interfacial Cr in the Cu(111)/Ti-TiN(111) coincidence interface (Ti-terminated TiN), area per solute 0.66 nm², supercell with 4:3 surface cells, rotation angle 30°, in-plane strains in TiN of -2.4% and -2.4% / RPBE (remark: not checked against measurements; an idealized interface, with no sites tried inside the TiN) / minimum segregation energy over all sites, relative to a substitutional site in bulk Cu (negative if bound) -0.11 eV
trimethylsilylated α-cristobalite SiO2(101) (2.4 OSiMe3/nm², 2.4 OH/nm²), band of the rock of CH3 bonded to Si (mixed with the antisymmetric Si-C stretch of CH3 bonded to Si; the 3rd highest in wavenumber of 3 such; 2 modes per cell) at the reacting site after the step O-H* + SiMe3(NMe2) → O-SiMe3* + HNMe2, slab model with a cell area of 1.6 nm² / PBEsol (remark: such values missed their lab check in r2SCAN+rVV10; one of several forms of this termination; the product may have lower forms; less sure, as it couples to atoms that were held) / intensity-weighted band centre (harmonic) 654 cm⁻¹
the aqueous cleavage of the Ge-O bond of GeH(GeH3)2-OH (a cluster model of germanium) by OH⁻, 3 further explicit waters, etchant at 1 mol/L, associative path / r2SCAN-D4/SMD//B3LYP-D4 (remark: this method missed its lab check) / Gibbs free energy barrier at 25 °C (largest rise from the reactants or any preceding minimum) 32.8 kJ mol⁻¹ / log10 of the pseudo-first-order Eyring rate constant per bond in s⁻¹ at 25 °C and 1 mol/L etchant 7.0
the gas-phase protolysis Nb((CH3)3CN)(N(CH3)2)3 + N2H4 → Nb((CH3)3CN)(N(CH3)2)2(NH2NH) + HN(CH3)2 / ωB97M-V//ωB97X-D3(BJ) / Eckart tunneling correction factor for the highest transition state at 100 °C 2 / Eckart tunneling correction factor for the highest transition state at 200 °C 1.6 / Eckart tunneling correction factor for the highest transition state at 300 °C 1.4 / Eckart tunneling correction factor for the highest transition state at 400 °C 1.3
single Ru atom adsorbed on the bare (-111) surface of monoclinic HfO2 / r2SCAN+rVV10 / d_min(adatom–O) at the saddle point of the lowest-energy hopping path 1.91 angstrom / zTS − z_top(clean) for the lowest-barrier hop 1.03 angstrom / Bader charge in the transition state (TS) of the easiest hop 0.06 e / abs(ms) of the adatom from Hirshfeld partitioning, saddle point of the lowest-barrier hop 1.90 μ_B
amorphous-phase Ga2O3, Ga atom (bonded to 5 O; to 6 O without the defect; 2.10 Å from the defect) at an O vacancy (charge +2; the missing O was bonded to 4 Ga; nearest metals Ga at 2.1 Å, Ga at 2.2 Å, Ga at 2.3 Å, Ga at 2.5 Å and Ga at 3.4 Å) / r²SCAN (remark: such values missed their lab check; a learned potential made the glass) / ⁷¹Ga quadrupolar coupling constant C_Q 18.0 MHz / asymmetry parameter η of the electric field gradient tensor 0.86
terbium-doped HfO2, monoclinic P21/c polymorph, 18.8% cation-site substitution, 4.69% of O sites vacant as compensation, cell and ions relaxed to zero stress, single Hf26Tb6O61 SQS cell / PBEsol (remark: not checked against measurements) / orientationally averaged ε∞ 4.77
WSe2, recoiling Se atom, 2H polytype, bonded to 3 W, 150-atom cell at 0 K, at r2SCAN+rVV10's lattice, kicked about 3° off the line of one of its bonds, towards that neighbour, 3° from pointing at a bonded neighbour, 46° from the c axis, on a line that passes 0.1 Å from the W atom 2.5 Å ahead / r2SCAN molecular dynamics (remark: not checked against measurements) / total formation energy of the relaxed defects left by a recoil of 35.7 eV 9.05 eV
cubic strontium titanium trioxide, Au substituting for Sr (AuSr) / r2SCAN with HSE06 band edges (remark: spin-orbit coupling matters here, and is left out; less sure for a partly filled d or f shell; the host's gap is unsure; this method missed its lab check) / (3+/2+) defect level above the top of the valence band 0.41 eV / (3+/2+) defect level below the bottom of the conduction band 2.92 eV / (2+/1+) defect level above the top of the valence band 0.77 eV / (2+/1+) defect level below the bottom of the conduction band 2.56 eV / (1+/1−) defect level above the top of the valence band 1.59 eV / (1+/1−) defect level below the bottom of the conduction band 1.74 eV
bare, unpassivated NiSi(010) (space group No. 62, Pnma setting, b shortest), Hf atom (bonded to 4 N, and to Si and Ni of the surface) of intact adsorbed Hf(NMe2)4, adsorbed at a surface density of 0.44 × 10¹⁴ per cm² / r2SCAN+rVV10 (remark: the thin slab distorts; the surface is metastable, as it has a lower form; partly dissociated, with a bond stretched by over 18%) / smallest bond length d(Hf–N) 2.04 angstrom / length of the longest hafnium–nitrogen bond 2.41 angstrom / Hf(adsorbate)-Si(surface) bond distance 2.96 angstrom / Hf(adsorbate)-Ni(surface) bond distance 2.99 angstrom / height above the topmost non-hydrogen atom of the adsorbate-free surface 2.2 angstrom
HfZrO4 (Pc), Sc on Hf's site, polar orthorhombic phase, Hf and Zr in alternate (001) planes, charge 0, spin 1/2, about C1 symmetry, nucleus: Zr with 7 O at 2.02 to 2.27 Å, 2.27 Å from the atom with the most spin / PBEsol on HSE06 geometries (remark: a lower, rearranged state exists; the isotropic part lacks core polarization) / ⁹¹Zr anisotropic hyperfine coupling constant b (A∥ = a + 2b) 0.35 MHz
2H-CdS (P6₃mc) with In substituting for 1.39% of the Cd, 2.8×10²⁰ cm⁻³, periodic dopant array, charge state q = 0, cell fixed to the undoped r2SCAN+rVV10 lattice, no SOC / LAK on r2SCAN geometries (remark: the same calculation in HSE06 missed its lab check) / optical band gap widening of the undoped host with the same number of electrons in the rigid-band model 0.715 eV / optical mass for the same number of electrons added to the frozen bands of the undoped host 0.317 m_e / unscreened plasma energy Ep for an equal density of conduction electrons in the frozen band structure of the undoped crystal 1.10 eV